methylated amorphous SiO₂ with 2.8 Si-CH₃/nm² and 1.4 OH/nm² (model of SiOCH), MoO2Cl2 adsorbed on a full inhibitor layer of butylphosphonic acid (bound by BuPO3H2 + OH* → PC4H10O3* + H2O; 0.7 per nm²), A = 1.45 nm² per cell by transition-state theory on HSE06-D3(BJ)//r2SCAN+rVV10 (remark: not checked against measurements; one patch of a glass that a learned potential made; the slab may have a lower form; with estimated vibrations) → Arrhenius desorption activation energy of the intact molecule at 400 °C 0.95 eV, log10(k_des/s⁻¹) for molecular desorption at 250 °C 8.1, log10(k_des/s⁻¹) for molecular desorption at 400 °C 10.2, log10(k_des/s⁻¹) for molecular desorption at 550 °C 11.5